Calculated properties

Calculations on LaZr2F11 (space group #72) with r²SCAN shifted to the HSE06 gap yield a static index of refraction (electronic only) of 1.50, an electronic contribution to the dielectric constant of 2.25, an index of refraction n for 589 nm light of 1.51, a long-wavelength refractive-index anisotropy of 0.012, an optical birefringence at 589 nm of 0.012 and an Abbe value of 78.
With r²SCAN+rVV10 shifted to the HSE06 gap, we obtain for KCdAuS2 (space group #13) a static index of refraction (electronic only) of 2.27, an electronic contribution to the dielectric constant of 5.14, an index of refraction n for 589 nm light of 2.38, a long-wavelength refractive-index anisotropy of 0.031, an optical birefringence at 589 nm of 0.028 and an Abbe value of 14.